HSE06 + SOC predicts that electron transport in Ti<sub>3</sub>Pt<sub>4</sub>Sb<sub>4</sub> (I-42m) has a maximum power factor per unit relaxation time (PF/τ) at room temperature of 11 ×10¹⁰ W/(m K² s), a maximum power factor per unit relaxation time (PF/τ) at 600 K of 31 ×10¹⁰ W/(m K² s) and a maximum power factor per unit relaxation time (PF/τ) at 900 K of 43 ×10¹⁰ W/(m K² s).

r2SCAN meta-GGA gives Ac<sub>3</sub>Ni<sub>2</sub>GaO<sub>9</sub> (P-3m1) a spin-wave stiffness of 562 meV Å² and a micromagnetic exchange stiffness of 2.5 pJ/m.

r2SCAN meta-GGA gives P on C's site next to P on C's site in C (Fd-3m) a pairing energy (P<sub>C</sub><sup>1+</sup> + P<sub>C</sub><sup>1+</sup> ⇌ (P<sub>C</sub>-P<sub>C</sub>)<sup>2+</sup>, isolated defects minus complex) of -2.69 eV.

r2SCAN with HSE06 band edges gives aluminum at the silicon position (AlSi) in NaLi<sub>3</sub>SiO<sub>4</sub> (I4<sub>1</sub>/a) (optimal growth conditions for forming the defect) (remark: further charges may be stable) a defect formation enthalpy with the Fermi energy at midgap of -0.09 eV.